First-principles data

Calculations on the gas-phase reaction TaF5(AsH3) → TaF5 + AsH3 with PBE0-D3(BJ) yield a d(Ta-As) to the leaving ligand in the reactant of 2.898 angstrom, a summed Wiberg-Mayer bond order to the departing ligand of 0.36, a relaxed bond force constant k_relaxed for the bond that dissociates of 51 N/m, a net charge on the dissociating ligand in the undissociated reactant from Bader analysis of 0.16 e and a vertical electronic dissociation energy (unrelaxed fragments) of 82 kJ mol⁻¹.